{"formula": "Y-doped AlN in the planar-constrained layered hexagonal phase (25% cation substitution, dopants sequentially filling neighboring (0001) planes)", "case": "supercell of Al36Y12N48, σ_ij = 0 for all components", "xc": "GGA-PBEsol", "remark": "the same calculation in HSE06 missed its lab check", "theoretical E_g (counting any defect levels) [eV]": 1.38}
{"formula": "perovskite LaLuO3", "case": "(111) film at 0% biaxial strain, space group Pnma", "xc": "HSE06 on r2SCAN+rVV10 geometries", "remark": "not checked against measurements; 4f levels left out", "theoretical E_g [eV]": 6.59}